First-principles data

We ran transition-state theory on r2SCAN+rVV10 on the reaction C4H9S* + H* → BuSH at a full inhibitor layer of butanethiol (bound by BuSH + OH* → C4H9S* + H2O; 2.7 per nm²) on amorphous TiO2 with 4.1 OH per nm² (1.46 nm² cell) (remark: this method missed its lab check on layers' densities and losses; a higher saddle may lie on the way; one patch of a glass that a learned potential made; the reference surface relaxed to a lower form) and found that its forward Arrhenius activation energy at 250 °C is 0.74 eV, its log10 of the forward pre-exponential factor (in s⁻¹) at 250 °C is 12.7, its log10(kf/s⁻¹) at 250 °C is 5.6 and its log10(k_rev/s⁻¹) at 250 °C is 2.2.
We ran r2SCAN with half a core hole on an O atom (neighbours Ga at 1.86 Å (which has 4 O), Ga at 1.90 Å (4 O), Ga at 1.94 Å (5 O)) in Ga₂O₃ in the amorphous state (defect-free, quenched sample 4, 1 eV broadening, energy scale calibrated to ZnO's measured peak) (remark: such values missed their lab check; a learned potential made the glass) and found that its oxygen K-edge photoabsorption onset (defined by σ reaching 0.25 Mb) is 533.45 eV, its O K-edge XAS intensity-weighted average energy (IWAE, 528–548 eV) is 538.89 eV and its O K-edge XAS peak position (only peak) is 535.7 eV.
When the dissociation of adsorbed Al(CH₃CH(CH₂)CH₃)2Cl into adsorbed Al(CH₃CH(CH₂)CH₃)Cl and CH₃CH(CH₂)CH₃ on Al/Ni-terminated NiAl(110) is calculated with RPBE//rev-vdW-DF2 (remark: this method puts whole depositions too far uphill), the reaction energy for separately adsorbed reactants and products is -0.02 eV.
We ran r2SCAN meta-GGA on molybdenum (Mo) (Im3̄m) (in biaxial tension in (111), equal strains in the plane, free along its normal) (remark: past the first instability in r2SCAN) and found that its E_strain at 18% biaxial strain is 956.2 meV/atom, its E_strain at 20% biaxial strain is 1119.8 meV/atom, its E_strain at 22% biaxial strain is 1284.2 meV/atom and its E_strain at 24% biaxial strain is 1447.9 meV/atom.
We ran r2SCAN+rVV10//rev-vdW-DF2 on the dissociation of Mo(HBr)(NH)Br₂* into Mo(NH)Br₂* and HBr* on Mo/N-terminated β-Mo₂N(001) (remark: the same calculation in rev-vdW-DF2 missed its lab check; the saddle has no imaginary mode on a rigid slab) and found that its intrinsic activation energy of the surface step, from the adsorbed reactant is 0.25 eV.
When the P21/c monoclinic phase of ZrO₂ with La dopants at 6.25% of cation sites and charge-neutralizing O vacancies at 1.56% of sites (clamped to the polar phase's (111) plane at 0% biaxial strain, in its own lowest orientation, one quasi-random Zr30La2O63 cell) is calculated with DFT-LDA (remark: not checked against measurements), the shortest pseudocubic lattice parameter is 4.923 Å, the bpc (apc ≤ bpc ≤ cpc) is 5.048 Å and the largest of the three pseudocubic cell lengths is 5.271 Å.
When the gas-phase reaction Ta(nPr)F4 → TaHF4 + propene is calculated with transition-state theory on ωB97M(2)//PBE0-D3(BJ) (remark: not checked against measurements; the saddle lies below the separated products), the log10 k∞ (s⁻¹) at 200 °C is -1.5, the log10 k∞ (s⁻¹) at 300 °C is 1.0 and the log10 k∞ (s⁻¹) at 400 °C is 2.8.
When a surface O atom (bonded to 2 H and Al; donating an H bond to Br; 0.1 Å below the adsorbate-free surface's top heavy atom) beside reacted HBr (split into Br (with no bond to the surface) and H (on O)) on am-Al₂O₃ with a surface OH concentration of 7.2 per nm² (coverage 0.90 per nm²) is calculated with r2SCAN ΔSCF on r2SCAN+rVV10 geometries (remark: its lab check passed, but had no case like this; one small patch, and a learned potential made the glass; the surface is metastable, as it has a lower form; other products may be lower), the O 1s XPS binding energy referred to the vacuum level of the surface before adsorption and calibrated to a single measured peak is 539.46 eV, the binding energy offset of the oxygen 1s photoemission peak from the substrate's own peak is 3.43 eV, the initial-state term of ΔEB(O 1s) relative to the substrate line is 2.28 eV and the O 1s XPS shift due to final-state effects, measured from the substrate's own peak is 1.15 eV.
We ran r2SCAN+rVV10 on an inhibitor layer of ethanol (bound by EtOH + OH* → C2H5O* + H2O) on Cu₂O(100) with a bridging OH density of 5.6 nm⁻², as a model of the native oxide on Cu (1.43 nm² cell, 0.7 molecules per nm²) and found that its average O-Cu distance in the surface bonds is 1.84 Å, its mean Bader charge summed over the atoms of a molecule's largest adsorbed fragment is -0.60 e and its μ_cell(inhibited) − μ_cell(uninhibited), positive for the positive end outward is 0.08 e Å.
We ran HSE06 on r2SCAN geometries on the F-43m InAs host with sulfur incorporated at 3.7% of the arsenic lattice positions (6.6×10²⁰ cm⁻³) (periodic array of neutral dopants, at the undoped r2SCAN+rVV10 lattice, no spin-orbit coupling) (remark: not checked against measurements) and found that its doping-induced valence band edge shift (aligned at the host cores) is -0.073 eV, its spectral weight retained by the valence band edge is 96 %, its S character at the top of the valence band is 1.0 %, its CBM energy of the doped crystal relative to the pristine CBM, after alignment at the host cores is -0.161 eV, its spectral weight retained by the conduction band edge is 96 % and its S contribution to the conduction band minimum is 2.2 %.
When Be on Si's site in 3C-SiC (F-43m) is calculated with DD-RSH-CAM (remark: a further charge may be stable), the most positive stable charge is 0.00 e and the q_min (lowest stable charge state) is -2 e.
We ran r2SCAN-D4//ωB97X-D3(BJ) on gaseous Ru(EtCp)Me (name: (ethylcyclopentadienyl)(methyl)ruthenium) (remark: not checked against measurements; a ground state's spin is unsure) and found that its adiabatic electron affinity (EA_a) is 0.39 eV and its anion VDE is 0.69 eV.
We ran HSE06 hybrid DFT on Os_W point defect in suspended monolayer 2H-WS₂ (remark: a hybrid suits the metal reservoir poorly; not checked against measurements) and found that its E_form (neutral, hcp Os and bcc W references) is 3.27 eV.
We ran DFT-LDA on Ruddlesden-Popper Sr3Ti2O7 with 2 K for Sr and 2 Ta for Ti in 2 formula units (lowest arrangement found, stress-free, space group C2, the ideal Ruddlesden-Popper cell's axes a ≤ b) (remark: the same calculation in PBEsol on the r2SCAN+rVV10 structure missed its lab check) and found that its aa component of the electronic dielectric tensor is 4.94, its clamped-ion permittivity along the b axis is 4.94 and its high-frequency dielectric constant along c is 4.53.
We ran r2SCAN meta-GGA on Sn-doped polar orthorhombic (Pca2_1) ZrO₂ with Sn on 3.12% of the cation sites and uncompensated vacancies on 1.56% of the O sites (stress-free, one quasi-random Zr31SnO63 cell) (remark: not checked against measurements) and found that its BH is 192 GPa and its polycrystalline shear modulus in the Hill approximation is 100 GPa.
When Ir self-diffusion along the coincidence interface of Ir(111) with Al-terminated α-Al2O3(0001) (matched at 3:1 surface cells, rotated by 30°, Al2O3 strained by -1.1% and -1.1%) is calculated with r2SCAN meta-GGA (remark: this method missed its lab check; an idealized interface; the cell's two interfaces act on each other across the thin layer), the v_Ir migration energy, [1̄01] direction is 2.40 eV, the v_Ir migration energy, [12̄1] direction is 2.40 eV, the diffusion barrier of the Ir self-interstitial along [1̄01] is 2.19 eV and the diffusion barrier of the Ir self-interstitial along [12̄1] is 2.19 eV.
When one Pt atom on free-standing monolayer 1T-HfS2 with one S vacancy in the upper face (where it lands from above) is calculated with r2SCAN+rVV10, the Bader charge of Pt is -0.94 e, the m_Hirshfeld(Pt) is 0.00 μB, the N↑ − N↓ is 0 μB and the shortest Pt–Hf interatomic distance is 2.62 Å.
When the reaction O-H* + HfCl4 → O-HfCl3* + HCl at a full inhibitor layer of bis(dimethylamino)dimethylsilane (bound by SiMe2(NMe2)2 + H* → SiC4H12N* + C2H7N; 2.1 per nm²), less one molecule per cell, on amorphous SiO₂ film surface with an areal OH density of 4.1/nm² (1.45 nm² cell) is calculated with rev-vdW-DF2//r2SCAN+rVV10 (remark: not checked against measurements; one patch of a glass that a learned potential made; the reference layer relaxed to a lower form; the slab has a lower form), the reaction energy from the separated reactants to the separated products is -0.35 eV.
We ran DFT (PBEsol) on Co at the Mo(110)/TiN(111) coincidence interface with Ti-terminated TiN (one solute atom per 0.98 nm², matched at 14:13 surface cells, rotated by 0.8°, TiN strained by 0.2% and -2.7%) (remark: the same calculation in r2SCAN missed its lab check; an idealized interface, with no sites tried inside the TiN) and found that its Δ(2γ_int) per solute atom in the Rice-Wang model, solute on the TiN fracture surface (negative = embrittling) is 0.23 eV.
When Sn-doped polar orthorhombic (Pca2_1) HfO₂ with Sn on 6.25% of the cation sites and uncompensated vacancies on 3.12% of the O sites (stress-free, one quasi-random Hf30Sn2O62 cell, uniform polarization reversal with the polar and spacer layers swapping roles) is calculated with HSE06 on r2SCAN+rVV10 geometries (remark: another path to the same state is lower), the theoretical band-gap energy (at the transition state) is 4.1 eV.
When C (P63/mmc) (graphitic structure, in tension along [2-1-10], other stresses relaxed) is calculated with rev-vdW-DF2, the true stress at 15% tensile strain is 99.0 GPa, the true stress at 17.5% tensile strain is 105.7 GPa, the true stress at 18.8% tensile strain is 109.4 GPa, the true stress at 20% tensile strain is 111.5 GPa, the true stress at 22.5% tensile strain is 115.0 GPa and the true stress at 25% tensile strain is 116.1 GPa.
We ran r2SCAN+rVV10 on wurtzite AlN with 8.33% La on the cation sublattice (stress-free, one quasi-random Al44La4N48 cell, single domain) and found that its piezoelectric tensor component e33 at fixed internal coordinates is -0.54 C/m2, its relaxed-ion minus clamped-ion piezoelectric constant e33 is 2.04 C/m2 and its unrelaxed-ion elastic constant C33 is 430 GPa.
When Al_Ta–V_Ta defect complex in tantalum trialuminide (Al₃Ta) (I4/mmm) (D022 structure) is calculated with DFT (PBEsol) (remark: the same calculation in r2SCAN missed its lab check on diffusion in compounds), the migration barrier in the basal plane is 4.47 eV, the activation energy for diffusion in the basal plane (formation + migration), stoichiometric crystal at 300 °C is 7.86 eV, the migration energy in the basal plane, referenced to the lowest-energy metastable state on the migration path is 4.31 eV, the migration barrier along c is 5.32 eV, the c-axis diffusion activation energy Q, E_f + Em, stoichiometric composition at 300 °C is 8.71 eV and the migration barrier along the c axis relative to the lowest metastable state on the path is 4.98 eV.
When the pre-reaction complex for the gas-phase abstraction reaction AlF₃ + SiH₃ → AlF₂ + SiH₃F (doublet) is calculated with ωB97X-D3(BJ), the S − ΣS(free reactants) at 298 K, 1 bar is -119.7 J/(mol K), the length of the additional Al-Si bond between the two reactants is 2.78 Å, the Mayer bond order (MBO) of the additional Al–Si bond linking the reactants is 0.33, the net charge of the first reactant fragment from Hirshfeld population analysis is -0.25 e and the total spin population on the atoms of the first reactant is 0.30.
We ran LAK on r2SCAN geometries on an In atom (bonded to 5 O; 3.74 Å from the defect) at an O vacancy holding one H (charge +1; as H on metal; the missing O was bonded to 3 Ga; nearest metals Ga at 1.6 Å, Ga at 2.1 Å, Ga at 2.7 Å, Ga at 2.8 Å and In at 3.3 Å) in amorphous InGaZnO4 (cooled at 3 K/ps) (remark: such values missed their lab check, which had only other elements; a learned potential made the glass; includes a lasting rearrangement of the glass) and found that its indium-115 quadrupolar coupling C_Q is -240 MHz.
We ran transition-state theory on r2SCAN+rVV10 on the reaction SiHCl3(g) → SiCl3* + H* (dissociative adsorption) at the two atoms of one dimer (bare Ge and bare Ge) on otherwise H-terminated Ge(001)-(2×1) (2.56 nm² cell) (remark: this method missed its lab check on barriers) and found that its lg(r/s⁻¹) per free surface site, gas → TS, 1 Torr, 300 °C is -0.5, its lg(r/s⁻¹) per free surface site, gas → TS, 1 Torr, 400 °C is -0.2, its lg(r/s⁻¹) per free surface site, gas → TS, 1 Torr, 500 °C is 0.0, its log10 of the rate constant in s⁻¹ from the adsorbed state at 300 °C is 7.5, its log10 of the rate constant in s⁻¹ from the adsorbed state at 400 °C is 8.1 and its log10 of the rate constant in s⁻¹ from the adsorbed state at 500 °C is 8.6.
We ran rev-vdW-DF2 on Pt in place of one Si atom 0.6 Å below the Si-terminated hexagonal MoSi2(10-11) surface and found that its height of Pt relative to the top atomic plane of the clean surface is -0.33 Å, its shift of Pt from its lattice site is 0.26 Å, its r(Pt–nearest Si) is 2.41 Å, its r(Pt–nearest Mo) is 2.76 Å, its Bader charge on Pt is -0.86 e and its maximum host-atom displacement Δr_max is 0.15 Å.
When an ordered monolayer of the carboxylic acid C12H24O3 (R-COOH → RCOO* + ½ H2, R = 11-hydroxyundecyl) on bare W(110) substrate is calculated with r2SCAN+rVV10 on rev-vdW-DF2 geometries (remark: not checked against measurements; a small difference, which magnifies errors; at one density or more, a carboxylate has bent over, and binds through its carbon too), the reaction energy per additional molecule as coverage goes from 3.54 to 4.04 nm⁻² (negative if favourable) is -2.2 eV.
We ran transition-state theory on r2SCAN+rVV10 on an isolated W adatom on Ir(100) (remark: this method missed its lab check on barriers) and found that its jump rate per path along the easiest diffusion direction at 25 °C is 9.3e-18 s⁻¹, its jump rate per path along the easiest diffusion direction at 100 °C is 7.5e-12 s⁻¹, its jump rate per path along the easiest diffusion direction at 250 °C is 4.1e-05 s⁻¹ and its jump rate per path along the easiest diffusion direction at 400 °C is 0.22 s⁻¹.
When Ru(CO)₃ adsorbed on the Ru(0001) surface precovered with 12.6 × 10^14 O atoms/cm² (1.59 nm² cell) is calculated with r2SCAN+rVV10//rev-vdW-DF2 (remark: the same calculation in rev-vdW-DF2 missed its lab check on clean surfaces; the clean surface's cell may differ in width; it binds differently on the clean surface), the adsorption energy relative to that on the clean surface (positive = destabilized) is 1.77 eV.
We ran r2SCAN with spin–orbit coupling + Boltzmann transport with a constant relaxation time on YCd3 (Fm-3m) (r2SCAN structure) (remark: the same calculation in r2SCAN missed its lab check on Hall coefficients for a constant mean free path) and found that its ordinary low-field Hall coefficient RH at 295 K (negative for electrons) is -4.06 ×10⁻¹⁰ m³/C.
When the gas-phase dissociative ionization e⁻ + WCl5(NCMe) → WCl4(NCMe)⁺ + Cl + 2 e⁻ (NCMe: acetonitrile) is calculated with ωB97M-V//ωB97X-D3(BJ) (remark: not checked against measurements), the thermodynamic energy threshold E_thr at 0 K is 9.94 eV.